DFT results

## L12 CdPt3
LDA results
DOS within ~0.2 eV of E_F: 0.873 states/eV per atom
average v_F: 4.511 10⁵ m/s

## CdCu2SiS2Te2 (C2, #5), -2% [001] uniaxial strain
HSE06 results
cell length a: 12.40 angstrom
cell length b: 5.865 angstrom
c: 5.693 angstrom
ρ_calc: 5.204 g cm⁻³
nearest-neighbor distance averaged over all atoms: 2.346 angstrom
minimum first-shell distance around Si: 2.160 angstrom

## Sn2ZnCoO6 (R3, #146)
r²SCAN results
average volume per atom: 11.4 A^3/atom

## stannite SnCdCu2Te4
WC results
calculated band gap: 0.00 eV

## MgBaB2O5 (C2, #5)
PBEsol results
remark: doubtful
directionally averaged hole effective mass (harmonic mean): 2.853 m₀

## CaSbO2Cl (P21/m, #11), (001)-plane biaxial strain: +2%, cell clamped out of plane
r²SCAN results
strain energy per atom: 5.414 meV atom⁻¹
mean in-plane normal stress in the tension-positive convention: 2.169 GPa

## CuAgZr4 (P4/mmm, #123)
EAM (force field) results
remark: doubtful: it relaxed to a cell whose proportions differ from the given one's by over 8%
single-crystal elastic constant C44: 65.27 GPa
ν_VRH: 0.361
polycrystalline longitudinal sound velocity: 4.515 km s⁻¹
speed of sound (shear waves, polycrystal): 2.103 km s⁻¹
Debye temperature Θ_D from the average sound velocity: 260.1 K

## La2InGa3Al4 (Amm2)
HSE06 results
average volume per atom: 21.4 A^3/atom

## Ga4PN2Sb (P-4m2, #115)
r2SCAN-L results
ΔH_f: -0.10 eV per atom

## Ba7CaO8 (P-6m2)
r²SCAN results
remark: doubtful: the cell and its end members may not have kept one structure
ΔH_mix relative to BaO (P63/mmc) and CaO (P63/mmc): 45.98 meV atom⁻¹

## TiNiGe (Pnma), +1.5% biaxial strain in the (001) plane
r²SCAN results
strain energy per atom: 5.454 meV atom⁻¹
mean in-plane normal stress in the tension-positive convention: 4.156 GPa

## AgRh (Pm-3m, #221)
HSE06 results
remark: without LO-TO splitting
ω_max(Γ): 201 cm^-1

## Ba4SeS2Te (Pmmm, #47), +1.5% [001] uniaxial strain
PBEsol results
remark: without LO-TO splitting
ω_max(Γ): 190 cm^-1

## GaAgZr2 (Pmm2, #25)
r²SCAN results
average volume per atom: 19.4 A^3/atom

## TaRuO4 (I41md, #109)
r²SCAN results
ΔH_f: -2.22 eV per atom

## Zn3CdSSe3 (Cm, #8)
PBEsol results
remark: doubtful
static dielectric constant κ: 10.4

## Pd4YMg3 (P4/mmm, #123)
r²SCAN results
DOS within ~0.2 eV of E_F: 0.336 states/eV per atom

## Ga4InMgS8 (F-43m, #216), -1% [111] uniaxial strain
PBEsol results
remark: without LO-TO splitting
ω_max(Γ): 375 cm^-1

## AuCsBr2 (C2/m, #12)
r²SCAN results
average volume per atom: 56.6 A^3/atom

## Sn3ZnRu4La2 (P-4m2, #115)
HSE06 results
DOS within ~0.2 eV of E_F: 0.325 states/eV per atom

## CaBa2H6 (Fm-3m, #225)
HSE06 results
electron effective mass: 0.40 m₀

## Zr2ScSi (I-4m2, #119)
SCAN results
calculated band gap: 0.00 eV

## MnPbCs2Br6 (P-3m1, #164)
r²SCAN results
remark: doubtful: two programs disagree under PBEsol
average volume per atom: 38.0 A^3/atom

## Sn2Ni2ScLa (P-3m1, #164), under 1 GPa
HISS results
DOS within ~0.2 eV of E_F: 0.292 states/eV per atom

## Mg5BaP4 (P-3m1, #164), +2.25% [1-100] uniaxial strain
r2SCAN+D4 results
calculated band gap: 1.17 eV

## Cd4MgS3Te2 (R3m, #160)
r²SCAN results
directionally averaged hole effective mass (harmonic mean): 0.359 m₀

## Ca5MgGe2O2 (Imm2)
r²SCAN results
ρ_calc: 3.366 g cm⁻³
nearest-neighbor distance averaged over all atoms: 2.409 angstrom
cell length a: 6.610 angstrom
cell length b: 8.984 angstrom
c: 6.679 angstrom
average nearest-neighbor distance around Ca (CN = 2): 2.366 angstrom

## SnAgBaNaTe2S2 (C2, #5)
SCAN results
remark: doubtful: it includes the strain energy of another functional's geometry
ΔH_f: -0.96 eV per atom

## NbTaRb2O6 (R3m, #160)
r²SCAN results
remark: without LO-TO splitting
ω_max(Γ): 875 cm^-1

## AlZnPt2Sr (I-4m2, #119)
HSE06 results
average volume per atom: 19.9 A^3/atom

## Mo2B3 (Imm2)
r²SCAN results
ΔH_f: -0.39 eV per atom

## PbGe2Si5 (P3m1, #156)
HSE06 results
bulk modulus B: 76 GPa